Computed values

Calculations on N on O's site in amorphous InGaZnO4 (cooled at 270 K/ps) (at an O site originally bonded to Ga at 1.82 Å, In at 2.14 Å, In at 2.32 Å) with hybrid DFT (HSE06) (remark: a learned potential made the glass; not checked against measurements, and a related check on crystals missed; the RPA puts such levels lower in energy; one site in one model) yield a charge-state transition level (1-/1+) under the CBM of 0.59 eV.